First-principles data

At the DFT (r2SCAN) level, Ge₂WZr (P6̄m2, no. 187) shows a ΔH_f of -0.09 eV/atom. According to DFT (r2SCAN), BeHgS2 (R3m) has an effective mass of electrons of 0.17 m_0. According to DFT (r2SCAN), CaFe₂NSi₂ (I4/mmm, no. 139) has a ΔH_f of -0.60 eV/atom. According to PET-OMAD-S (machine-learned potential), KN₃ (R3̄m, no. 166) has a VRH shear modulus G of 3.75 GPa, an aggregate Young's modulus Y (VRH) of 10.45 GPa, an elastic stiffness constant C11 of 21.92 GPa, an elastic stiffness constant C12 of 7.68 GPa, an elastic stiffness constant C13 of 15.39 GPa and an elastic stiffness constant C33 of 44.24 GPa. At the hybrid DFT (HSE06) level, Co3PdGeSi3 (R3) shows a D(E) averaged from about 0.2 eV below to about 0.2 eV above E_F of 0.315 states/eV per atom. At the r²SCAN+D3(BJ)-ATM level, ordered Ba₀.₂Sr₀.₄Ca₀.₄O (C2/m, no. 12) (remark: doubtful: it includes the strain energy of another functional's geometry) shows a ΔH_f of -3.03 eV/atom. According to vdW-DF3-opt2, FInMoO₄ (C2/m, no. 12) (P = 3 GPa) has an average volume per atom of 14.8 Å³ per atom. At the DFT (r2SCAN) level, B₂Mn₂Rh (Cmmm, no. 65) (strained +3% in shear between [010] and [001]) shows a softest optical mode frequency at q = 0 (negative if unstable) of 195.7 cm-1.